Calculated properties

- ε-InSe [P-6m2], sheet, 3 layers: PBE+D3(BJ) cleaving energy 0.31 J m-2
- rhombohedral In2SeS [R3m], 2D sheet, 3L: MACE-MPA-0+D3(BJ) (machine-learned potential) cleaving energy 0.26 J m-2